formula	case	functional	remark	electron affinity (EA) [eV]
WMo2S6	2D form, +2.4% biaxial strain in its plane	DFT-HSE06	-	4.60
GeSb2STe3	2D form	DFT-HSE06	doubtful	4.72
SnS2	2D form	DFT-PBE	-	5.23
MoSe2	2D form, +2% biaxial strain in its plane	LAK	-	4.37
SnBiSbTe4	2D form, +1.5% biaxial strain in its plane	DFT-PBEsol	-	4.60
Sb2SeTe2	2D form	HSEsol	-	4.30
GaTe	2D form	HSE06@PBE	-	3.47
Hf3ZrSe8	sheet, +6% uniaxial strain along a shortest lattice vector	DFT-PBE	-	4.99
PbPSe3	sheet	DFT-PBEsol	-	4.11
Cd2SSe	2D form	DFT-PBE	doubtful	4.69
PtAsF	2D form, +3% uniaxial strain in its plane, at right angles to a shortest lattice vector	DFT-PBEsol	doubtful	4.22
CuAlTe2	2D form, +1.5% uniaxial strain in its plane, at right angles to a shortest lattice vector	PW91	-	3.77
SnPtS2Se2	2D form, +2.4% biaxial strain in its plane	rSCAN	-	4.95
Hf2S3Se	2D form	DFT-PBEsol	doubtful	5.43
HfS2	2D form, +3% biaxial strain in its plane	DFT-PBE	-	4.96
TiBr2	2D form, +2.4% uniaxial strain along a shortest lattice vector	DFT-r2SCAN	-	4.32